Calculated properties

compound & space group & observed & method & Néel temperature TN [K] & magnetic transition temperature (MFA) [K] & ΘCW [K] & bandwidth of spin-wave excitations [meV] & maximum magnon velocity [km/s] & smallest spin wave velocity [km/s] \\
\hline
Mn2P2O7 & P21/c & Mn2P2O7 (C2/m): Néel temperature = 13 K; Mn2P2O7 (phase not stated): Curie-Weiss temperature = -23 K (195 to 770 K) & r2SCAN+U & 5.8 & 11 & -1.7 & 2.2 & 0.40 & 0.10 \\